{"formula": "cubic AuSbSr₂(110)", "sg": "Fm-3m, No. 225", "case": "d_slab = 5.5 Å", "xc": "HISS+SOC", "E_vac − E_CBM [eV]": 2.53}
{"formula": "Rb2MnCl4", "sg": "I4/mmm", "case": "I substituting for Cl (next to 1 Mn), 1 in 16", "xc": "PBEsol+DMFT", "long-time d-shell moment in the paramagnet (maximum over sites) [μB]": 4.865, "instantaneous d-shell moment (maximum over sites) [μB]": 4.878}
{"formula": "CuF₆K₂Na elpasolite", "xc": "r²SCAN", "remark": "not the ground state", "heat of formation [eV per atom]": -2.61}
{"formula": "monoclinic In₂La₂Pd(010)", "sg": "C2/m, No. 12", "case": "d_slab = 6.0 Å", "xc": "r2SCAN+SOC", "work function φ [eV]": 3.08}